Computed values

diamond cubic Si, Te at a substitutional site next to Sn at a substitutional site, charge +1, spin 1/2, about C3v symmetry, nucleus: Si with 4 Si at 2.35 to 2.36 Å, 5.74 Å from the atom with the most spin, mean of 3 alike by r2SCAN on HSE06 geometries (remark: probably depends on the cell's size) → ∫(ρ↑ − ρ↓) dV over the atom's Voronoi cell 0.004 electrons
o-HfO2 (space group Pca21, orthorhombic), C-for-O substitution next to a C-for-O substitution, charge +1, spin 1/2, on the O site with 4 Hf at a mean 2.18 Å and the O site with 4 Hf at a mean 2.18 Å, about C1 symmetry, nucleus: Hf with 6 O at 1.97 to 2.48 Å and 2 C at 2.27 to 2.29 Å, 2.27 Å from the atom with the most spin by PBEsol on HSE06 geometries (remark: the electron may be partly the host's own) → ∫(ρ↑ − ρ↓) dV over the atom's Voronoi cell 0.103 electrons
4H-SiC (space group P63mc), Al on Si's site next to B on Si's site, 4H polytype, charge -1, spin 1/2, on the hexagonal site of Si and the quasi-cubic site of Si, about Cs symmetry, nucleus: C with 1 B at 1.60 Å, 2 Si at 1.86 to 1.87 Å and 1 Al at 2.02 Å, 3.19 Å from the atom with the most spin by r2SCAN on HSE06 geometries → ∫(ρ↑ − ρ↓) dV over the atom's Voronoi cell 0.060 electrons
monoclinic ZrO2 (space group P21/c), Pd on Zr's site, charge -3, spin 1/2, about C1 symmetry, nucleus: Zr with 7 O at 1.96 to 2.31 Å, 3.69 Å from the atom with the most spin by r2SCAN on HSE06 geometries → ∫(ρ↑ − ρ↓) dV over the atom's Voronoi cell 0.011 electrons
cubic Y2O3 (space group Ia-3), Ca on Y's site next to F on O's site, charge -1, spin 1/2, on the Y site with 6 O at a mean 2.28 Å, about C1 symmetry, nucleus: Y with 5 O at 2.23 to 2.35 Å and 1 F at 2.34 Å, with the most spin by DFT-HSE06 → ∫(ρ↑ − ρ↓) dV over the atom's Voronoi cell 0.151 electrons, local s-channel spin population (PAW-sphere projection) 0.008 electrons, atomic p spin population ρp (PAW sphere) 0.026 electrons, d-projected spin magnetization within the atom's PAW sphere 0.071 electrons, f component of the site's PAW-sphere spin magnetisation 0.004 electrons
zinc-blende SiGe (space group F-43m), Zn on Si's site, an ordered alloy, charge 0, spin 1, about C3v symmetry, nucleus: Si with 4 Ge at 2.39 to 2.41 Å, 4.68 Å from the atom with the most spin, mean of 3 alike by DD-PBE0 on HSE06 geometries (remark: probably depends on the cell's size) → ∫(ρ↑ − ρ↓) dV over the atom's Voronoi cell 0.017 electrons
ordered Hf0.5Zr0.5O2 (space group Pc, monoclinic), vacant O site next to an Y-for-Zr substitution, polar orthorhombic phase, Hf and Zr in alternate (001) planes, charge 0, spin 1/2, on the O site with 1 Hf and 2 Zr at a mean 2.11 Å, about C1 symmetry, nucleus: Hf with 6 O at 2.03 to 2.20 Å, with the most spin by PBEsol on HSE06 geometries → ∫(ρ↑ − ρ↓) dV over the atom's Voronoi cell 0.224 electrons
sapphire (Al2O3), vacant Al site next to a Hf-for-Al substitution, charge -3, spin 1/2, about C1 symmetry, nucleus: Al with 6 O at 1.81 to 2.03 Å, 3.57 Å from the atom with the most spin by PBEsol on HSE06 geometries → ∫(ρ↑ − ρ↓) dV over the atom's Voronoi cell 0.007 electrons
zinc-blende GaP (space group F-43m, cubic), vacant Ga site next to a N-for-P substitution, charge -1, spin 1, about C3v symmetry, nucleus: Ga with 4 P at 2.34 to 2.37 Å, 2.34 Å from the atom with the most spin, mean of 3 alike by DD-PBE0 on HSE06 geometries → ∫(ρ↑ − ρ↓) dV over the atom's Voronoi cell 0.007 electrons